Calculated properties

FeNbP (space group Pnma)
functional: r2SCAN meta-GGA
unscreened Drude plasma frequency ħω_p: 1.82 eV
minimum principal-axis bare plasma energy ħω_p,min: 1.56 eV
lowest plasmon energy: 23.16 eV
total solar absorptance of an opaque surface: 42 %
visible light transmission (VLT) through a 10 nm film: 16 %
spectral width of the hyperbolic regime: 0.00 eV

Hf3TiRu4 (space group Pmmm)
functional: r2SCAN meta-GGA
unscreened Drude plasma frequency ħω_p: 4.30 eV
minimum principal-axis bare plasma energy ħω_p,min: 4.25 eV
lowest plasmon energy: 12.90 eV
total solar absorptance of an opaque surface: 46 %
visible light transmission (VLT) through a 10 nm film: 17 %
spectral width of the hyperbolic regime: 0.00 eV

Mg4Ca5 (space group I4/mmm)
functional: r2SCAN meta-GGA
unscreened Drude plasma frequency ħω_p: 3.40 eV
minimum principal-axis bare plasma energy ħω_p,min: 3.25 eV
lowest plasmon energy: 9.51 eV
localized surface plasmon resonance quality factor −ε_1/ε_2 at 633 nm: 1.4
total solar absorptance of an opaque surface: 26 %
visible light transmission (VLT) through a 10 nm film: 45 %

Sr6Pd5 (space group Immm)
functional: r2SCAN meta-GGA
unscreened Drude plasma frequency ħω_p: 2.34 eV
minimum principal-axis bare plasma energy ħω_p,min: 2.20 eV
lowest plasmon energy: 9.59 eV
localized surface plasmon resonance quality factor −ε_1/ε_2 at 633 nm: 0.49
total solar absorptance of an opaque surface: 42 %
visible light transmission (VLT) through a 10 nm film: 40 %

Ru4NdP12 (space group Im-3)
functional: r2SCAN meta-GGA
unscreened Drude plasma frequency ħω_p: 1.58 eV
lowest plasmon energy: 20.58 eV
interband threshold energy E_ib: 0.32 eV
total solar absorptance of an opaque surface: 58 %
visible light transmission (VLT) through a 10 nm film: 28 %
average interband ε₂ between 800 and 2500 nm: 7.7

Pd6Te (space group R-3m)
functional: r2SCAN meta-GGA
unscreened Drude plasma frequency ħω_p: 4.63 eV
minimum principal-axis bare plasma energy ħω_p,min: 3.91 eV
localized surface plasmon resonance quality factor −ε_1/ε_2 at 633 nm: 0.44
total solar absorptance of an opaque surface: 35 %
visible light transmission (VLT) through a 10 nm film: 27 %
spectral width of the hyperbolic regime: 0.00 eV

GaZr4AsN2 (space group P-6m2)
functional: r2SCAN meta-GGA
unscreened Drude plasma frequency ħω_p: 3.18 eV
minimum principal-axis bare plasma energy ħω_p,min: 2.42 eV
lowest plasmon energy: 15.84 eV
total solar absorptance of an opaque surface: 44 %
visible light transmission (VLT) through a 10 nm film: 22 %
spectral width of the hyperbolic regime: 0.00 eV

IrCo2Zr5 (space group I4/mcm)
functional: r2SCAN meta-GGA
unscreened Drude plasma frequency ħω_p: 2.48 eV
minimum principal-axis bare plasma energy ħω_p,min: 2.39 eV
lowest plasmon energy: 16.65 eV
localized surface plasmon resonance quality factor −ε_1/ε_2 at 633 nm: 0.11
total solar absorptance of an opaque surface: 38 %
visible light transmission (VLT) through a 10 nm film: 20 %

Co3FeMg2 (space group R-3m)
functional: r2SCAN meta-GGA
unscreened Drude plasma frequency ħω_p: 6.13 eV
lowest plasmon energy: 13.06 eV
localized surface plasmon resonance quality factor −ε_1/ε_2 at 633 nm: 0.63
total solar absorptance of an opaque surface: 29 %
visible light transmission (VLT) through a 10 nm film: 26 %
spectral width of the hyperbolic regime: 0.00 eV

Pt12ScY3 (space group P4/mmm)
functional: r2SCAN meta-GGA
unscreened Drude plasma frequency ħω_p: 4.40 eV
minimum principal-axis bare plasma energy ħω_p,min: 3.98 eV
lowest plasmon energy: 12.74 eV
total solar absorptance of an opaque surface: 44 %
visible light transmission (VLT) through a 10 nm film: 11 %
spectral width of the hyperbolic regime: 0.00 eV

Sn6Rh4Y (space group I-42m)
functional: r2SCAN meta-GGA
unscreened Drude plasma frequency ħω_p: 2.97 eV
minimum principal-axis bare plasma energy ħω_p,min: 2.51 eV
lowest plasmon energy: 14.65 eV
total solar absorptance of an opaque surface: 52 %
visible light transmission (VLT) through a 10 nm film: 21 %
spectral width of the hyperbolic regime: 0.00 eV

GaPtPdLi (space group I-4m2)
functional: r2SCAN meta-GGA
unscreened Drude plasma frequency ħω_p: 6.96 eV
minimum principal-axis bare plasma energy ħω_p,min: 5.90 eV
lowest plasmon energy: 17.63 eV
localized surface plasmon resonance quality factor −ε_1/ε_2 at 633 nm: 0.59
total solar absorptance of an opaque surface: 32 %
visible light transmission (VLT) through a 10 nm film: 31 %

InAu3Y2 (space group Fmmm)
functional: r2SCAN meta-GGA
unscreened Drude plasma frequency ħω_p: 4.40 eV
minimum principal-axis bare plasma energy ħω_p,min: 3.99 eV
lowest plasmon energy: 11.93 eV
localized surface plasmon resonance quality factor −ε_1/ε_2 at 633 nm: 0.12
total solar absorptance of an opaque surface: 40 %
visible light transmission (VLT) through a 10 nm film: 36 %

Ru2La2Ge2B (space group C2/m)
functional: r2SCAN meta-GGA
unscreened Drude plasma frequency ħω_p: 2.63 eV
minimum principal-axis bare plasma energy ħω_p,min: 2.07 eV
lowest plasmon energy: 14.58 eV
total solar absorptance of an opaque surface: 53 %
visible light transmission (VLT) through a 10 nm film: 28 %
spectral width of the hyperbolic regime: 0.00 eV

SrNiPdSn2 (space group I-4m2)
functional: r2SCAN meta-GGA
unscreened Drude plasma frequency ħω_p: 5.13 eV
minimum principal-axis bare plasma energy ħω_p,min: 5.03 eV
lowest plasmon energy: 12.19 eV
total solar absorptance of an opaque surface: 43 %
visible light transmission (VLT) through a 10 nm film: 36 %
spectral width of the hyperbolic regime: 0.00 eV

AgMnY2 (space group P4/mmm)
functional: r2SCAN meta-GGA
unscreened Drude plasma frequency ħω_p: 4.33 eV
minimum principal-axis bare plasma energy ħω_p,min: 4.27 eV
lowest plasmon energy: 11.70 eV
localized surface plasmon resonance quality factor −ε_1/ε_2 at 633 nm: 0.65
total solar absorptance of an opaque surface: 42 %
visible light transmission (VLT) through a 10 nm film: 48 %

Sr2PtCuGa4 (space group Amm2)
functional: r2SCAN meta-GGA
unscreened Drude plasma frequency ħω_p: 4.39 eV
minimum principal-axis bare plasma energy ħω_p,min: 3.61 eV
lowest plasmon energy: 12.53 eV
localized surface plasmon resonance quality factor −ε_1/ε_2 at 633 nm: 0.53
total solar absorptance of an opaque surface: 39 %
visible light transmission (VLT) through a 10 nm film: 39 %

W5V4 (space group C2/m)
functional: r2SCAN meta-GGA
unscreened Drude plasma frequency ħω_p: 5.96 eV
minimum principal-axis bare plasma energy ħω_p,min: 5.58 eV
localized surface plasmon resonance quality factor −ε_1/ε_2 at 633 nm: 0.06
total solar absorptance of an opaque surface: 35 %
visible light transmission (VLT) through a 10 nm film: 18 %
spectral width of the hyperbolic regime: 0.00 eV

InYCa (space group P3m1)
functional: r2SCAN meta-GGA
unscreened Drude plasma frequency ħω_p: 1.64 eV
minimum principal-axis bare plasma energy ħω_p,min: 1.58 eV
lowest plasmon energy: 11.63 eV
localized surface plasmon resonance quality factor −ε_1/ε_2 at 633 nm: 0.18
total solar absorptance of an opaque surface: 47 %
visible light transmission (VLT) through a 10 nm film: 35 %

Mg5Pd2Pt (space group Pbam)
functional: r2SCAN meta-GGA
unscreened Drude plasma frequency ħω_p: 5.28 eV
minimum principal-axis bare plasma energy ħω_p,min: 5.07 eV
lowest plasmon energy: 8.19 eV
localized surface plasmon resonance quality factor −ε_1/ε_2 at 633 nm: 1.2
total solar absorptance of an opaque surface: 24 %
visible light transmission (VLT) through a 10 nm film: 36 %

AlW5V6 (space group Immm)
functional: r2SCAN meta-GGA
unscreened Drude plasma frequency ħω_p: 4.23 eV
minimum principal-axis bare plasma energy ħω_p,min: 3.92 eV
lowest plasmon energy: 23.07 eV
localized surface plasmon resonance quality factor −ε_1/ε_2 at 633 nm: 0.13
total solar absorptance of an opaque surface: 36 %
visible light transmission (VLT) through a 10 nm film: 19 %

RhNiSc2 (space group P4/mmm)
functional: r2SCAN meta-GGA
unscreened Drude plasma frequency ħω_p: 5.25 eV
minimum principal-axis bare plasma energy ħω_p,min: 4.65 eV
lowest plasmon energy: 12.73 eV
localized surface plasmon resonance quality factor −ε_1/ε_2 at 633 nm: 0.46
total solar absorptance of an opaque surface: 41 %
visible light transmission (VLT) through a 10 nm film: 51 %

Y2NiCu2 (space group C2/m)
functional: r2SCAN meta-GGA
unscreened Drude plasma frequency ħω_p: 3.37 eV
minimum principal-axis bare plasma energy ħω_p,min: 2.92 eV
lowest plasmon energy: 12.75 eV
localized surface plasmon resonance quality factor −ε_1/ε_2 at 633 nm: 0.40
total solar absorptance of an opaque surface: 37 %
visible light transmission (VLT) through a 10 nm film: 28 %

Zn6Cu6Y (space group Immm)
functional: r2SCAN meta-GGA
unscreened Drude plasma frequency ħω_p: 4.72 eV
minimum principal-axis bare plasma energy ħω_p,min: 4.56 eV
lowest plasmon energy: 13.01 eV
localized surface plasmon resonance quality factor −ε_1/ε_2 at 633 nm: 1.2
total solar absorptance of an opaque surface: 24 %
visible light transmission (VLT) through a 10 nm film: 32 %